Calculated properties

We ran ωB97M-V//r2SCAN+rVV10 on SiH3(NEt2) adsorbed on hydroxylated monoclinic HfO2(-111), with 2.3 terminal OH and 2.3 bridging OH per nm² (coverage 0.76 per nm², intact) (remark: not checked against measurements) and found that its adsorption energy, defined as E(adsorbate/surface) − E(surface) − E(free adsorbate) is -1.57 eV.

We ran HSE06-D3//r2SCAN+rVV10 on O3 adsorbed on the hydroxylated bixbyite In2O3 (111) surface (3.4 bridging OH nm⁻²) (coverage 0.56 per nm², intact) (remark: not checked against measurements) and found that its adsorption energy, defined as E(adsorbate/surface) − E(surface) − E(free adsorbate) is -0.33 eV.

We ran rev-vdW-DF2 on HN(CH3)2 adsorbed on Al-terminated θ-CuAl2(001) (remark: this method missed its lab check) and found that its energy of adsorption (negative = exothermic) is -1.21 eV and its formation energy referenced to gas-phase CH4, NH3 and H2 is 0.68 eV.

When AsH3 adsorbed on the clean NiSi(010) surface, indexed in the Pnma setting with b shortest (coverage 0.89 per nm², intact) is calculated with rev-vdW-DF2 (remark: not checked against measurements; may include a relaxation of the slab itself; the thin slab distorts; the surface is metastable, as it has a lower form; at best metastable, as a reacted form is lower in r2SCAN+rVV10), the adsorption energy, defined as E(adsorbate/surface) − E(surface) − E(free adsorbate) is -0.81 eV.